Calculated properties

MoSTe in P-6m2, P-for-S substitution (PS), substitution level 1/8
functional: HSE06
calculated widest gap near the Fermi level: 0.281 eV
calculated gap between filled and empty levels: 0.000 eV

ordered In<sub>0.625</sub>Ga<sub>0.375</sub>Se in Pm
functional: HISS
calculated widest gap near the Fermi level: 1.537 eV
calculated gap between filled and empty levels: 1.537 eV